Computed values

Cu (Fm-3m), ordered substitutional alloy with Mn occupying 1/16 of the Cu sites, neutral Cu15Mn cell of symmetry Im-3m / RPBE / mean a-axis lattice parameter in terms of the host cell 3.691 angstrom